## GdNiO₂ [R3̄m, No. 166]
DFT-PBEsol results
a: 3.623 Å
lattice parameter c: 16.43 Å
mass per unit volume: 6.615 g/cm³
avg. NN distance rNN: 1.902 Å

## PbNiBiF [P4/nmm, No. 129], +1.5% uniaxial strain along [001]
DFT-PBEsol results
a: 3.873 Å
lattice parameter c: 10.65 Å
mass per unit volume: 10.27 g/cm³
avg. NN distance rNN: 2.556 Å
shortest Pb–neighbor distance in the first coordination shell: 2.516 Å
maximum distance from Pb to its first-shell neighbors: 2.516 Å

## ScRhPtSn [I4̄m2, No. 119], +4.5% biaxial strain in the (110) plane
DFT-r2SCAN results
a: 4.272 Å
lattice parameter c: 7.938 Å
mass per unit volume: 10.61 g/cm³
avg. NN distance rNN: 2.916 Å
shortest Sc–neighbor distance in the first coordination shell: 2.916 Å
maximum distance from Sc to its first-shell neighbors: 3.120 Å

## C7H5P [Pc], at 1 GPa
HSE06+D3 results
a: 3.815 Å
lattice constant b: 5.629 Å
lattice parameter c: 13.66 Å
mass per unit volume: 1.364 g/cm³
avg. NN distance rNN: 1.163 Å
shortest C–neighbor distance in the first coordination shell: 1.067 Å

## CsK₂InBr₄ [I4/mmm, No. 139], at 2 GPa
DFT-HSE06 results
a: 6.645 Å
lattice parameter c: 13.23 Å
mass per unit volume: 3.671 g/cm³
avg. NN distance rNN: 3.256 Å
shortest K–neighbor distance in the first coordination shell: 3.307 Å
maximum distance from K to its first-shell neighbors: 3.326 Å

## Ca₂LaInS₄ [P2/m, No. 10]
DFT-r2SCAN results
a: 7.132 Å
lattice constant b: 4.159 Å
lattice parameter c: 7.291 Å
mass per unit volume: 3.741 g/cm³
avg. NN distance rNN: 2.876 Å

## Nb₆WPd [I4/mmm, No. 139]
DFT-r2SCAN results
a: 4.606 Å
lattice parameter c: 13.08 Å
mass per unit volume: 10.14 g/cm³
avg. NN distance rNN: 2.809 Å

## GeF₄ [I4̄3m, No. 217], at 3 GPa
HSE06+D3 results
remark: doubtful: two programs disagree under rev-vdW-DF2
a: 5.139 Å
mass per unit volume: 3.638 g/cm³
avg. NN distance rNN: 1.687 Å
shortest Ge–neighbor distance in the first coordination shell: 1.687 Å
maximum distance from Ge to its first-shell neighbors: 1.687 Å
volume change: -17.36 %
observed: GeF4 (I-43m) at ambient pressure: density = 3.148 g/cm³ (solid); GeF4 (cubic, I-43m) at ambient pressure: a = 5.485 Å (213 K)

## Cu₅SnSi [P4/mmm, No. 123], -3% uniaxial strain along [110]
DFT-r2SCAN results
a: 3.954 Å
lattice parameter c: 6.187 Å
mass per unit volume: 7.982 g/cm³
avg. NN distance rNN: 2.450 Å
shortest Cu–neighbor distance in the first coordination shell: 2.359 Å
maximum distance from Cu to its first-shell neighbors: 3.093 Å

## Ba₃Ge₂Si₂ [Immm, No. 71], at 6 GPa
DFT-r2SCAN results
a: 4.017 Å
lattice constant b: 4.904 Å
lattice parameter c: 18.62 Å
mass per unit volume: 5.555 g/cm³
avg. NN distance rNN: 2.789 Å
shortest Si–neighbor distance in the first coordination shell: 2.349 Å

## LaFeSe₃ [Pnma, No. 62], no spin
DFT-r2SCAN results
a: 7.156 Å
lattice constant b: 9.383 Å
lattice parameter c: 6.468 Å
mass per unit volume: 6.601 g/cm³
avg. NN distance rNN: 2.580 Å

## Co₃Pd₅ [P4/mmm, No. 123], +1.5% biaxial strain in the (001) plane
DFT-PBEsol results
a: 2.705 Å
lattice parameter c: 14.54 Å
mass per unit volume: 11.06 g/cm³
avg. NN distance rNN: 2.577 Å
shortest Pd–neighbor distance in the first coordination shell: 2.566 Å
maximum distance from Pd to its first-shell neighbors: 2.797 Å

## Pd5Ag2Te [I4mm]
DFT-PBEsol results
a: 6.662 Å
mass per unit volume: 11.33 g/cm³

## V₃Nb₃Ge₂Si [P6̄2m, No. 189], spins ferromagnetic
DFT-r2SCAN results
a: 6.783 Å
lattice parameter c: 3.456 Å
mass per unit volume: 7.295 g/cm³
avg. NN distance rNN: 2.551 Å

## Zr2Pt2Se5Te3 [Pm], -1.6% uniaxial strain along [100]
r2SCAN+rVV10 results
a: 6.190 Å
lattice constant b: 3.843 Å
lattice parameter c: 12.65 Å
mass per unit volume: 7.466 g/cm³
avg. NN distance rNN: 2.606 Å
shortest Se–neighbor distance in the first coordination shell: 2.541 Å

## fcc Ar, at 2 GPa
r2SCAN+D3(BJ) results
remark: doubtful
a: 4.865 Å
mass per unit volume: 2.304 g/cm³
avg. NN distance rNN: 3.440 Å
shortest Ar–neighbor distance in the first coordination shell: 3.440 Å
maximum distance from Ar to its first-shell neighbors: 3.440 Å
volume change: -22.46 %
observed: Ar (fcc, Fm-3m) at ambient pressure: a = 5.31 Å (lower-temperature entry of two), density = 1.771 g/cm³ (0 K)